Simulation summary

G0W0@r2SCAN (with r2SCAN's spin-orbit coupling added) gives Cd1 I2 O6 (space group P2<sub>1</sub>, #4) a calculated minimum direct band gap (G0W0+SOC) of 5.54 eV and a calculated minimum direct gap minus fundamental gap from G0W0 with spin-orbit coupling of 0.03 eV.